{"compound": "distrontium copper trioxide", "space_group": "Immm", "system": "Rh_Sr center, 1-in-10 replacement", "method": "DFT (r2SCAN)", "remark": "doubtful: the cells may differ in a second way, such as a distortion that only some of them made, so their differences needn't come from the stated change", "mean distance from the doped site to its 7 nearest neighbours [Å]": 2.364}
{"compound": "calcium monoaluminate", "space_group": "P21/m", "system": "Ni_Ca center, 1-in-4 replacement", "method": "hybrid DFT (HSE06)", "remark": "doubtful: the result may have an error that comes from the set-up or the analysis", "mean distance from the doped site to its 7 nearest neighbours [Å]": 2.397}
{"compound": "Mg6Pd2Zn", "space_group": "P-3m1", "system": "Ag substituting for Mg (next to 3 Mg, 3 Pd and 1 Zn), 1 in 24", "method": "DFT (r2SCAN)", "remark": "doubtful: the cell, or its vacuum, may be too small for this result", "mean distance from the doped site to its 7 nearest neighbours [Å]": 2.741}
{"compound": "Bi3In3Ni4", "space_group": "Pm", "system": "Mn_Ni center (site 3 of 4), 25% Mn-doped", "method": "DFT (PBEsol)", "mean distance from the doped site to its 7 nearest neighbours [Å]": 2.704, "change in volume per atom [%]": 2.401}
{"compound": "LaLi2NaP2", "space_group": "P-3m1", "system": "Pd_Li center, 1-in-18 replacement", "method": "DFT (r2SCAN)", "remark": "doubtful: the result may have an error that comes from the set-up or the analysis", "mean distance from the doped site to its 7 nearest neighbours [Å]": 2.753}
{"compound": "Ta2Bi4O11", "space_group": "P-1", "system": "Si_Bi center (site 3 of 4), 1-in-8 replacement", "method": "DFT (PBEsol)", "remark": "doubtful: the result may have an error that comes from the set-up or the analysis", "mean distance from the doped site to its 7 nearest neighbours [Å]": 2.270}
{"compound": "Bi6TeO12", "space_group": "R-3", "system": "Ge_Bi center, 8.33% Ge-doped", "method": "hybrid DFT (HSE06)", "remark": "doubtful: the cells may differ in a second way, such as a distortion that only some of them made, so their differences needn't come from the stated change", "mean distance from the doped site to its 7 nearest neighbours [Å]": 2.454}
{"compound": "strontium dialuminate", "space_group": "C2/c", "system": "Hf_Sr center, 1-in-4 replacement", "method": "DFT (r2SCAN)", "remark": "doubtful: the result may have an error that comes from the set-up or the analysis", "mean distance from the doped site to its 7 nearest neighbours [Å]": 2.365}